DFT results

- V2WTa3C6 (P-6, hexagonal): PBEsol (remark: doubtful: the cell and its end members may not have kept one structure) E_mix (ref. VTaC2 and WTaC2, both P-6) 9.606 meV atom⁻¹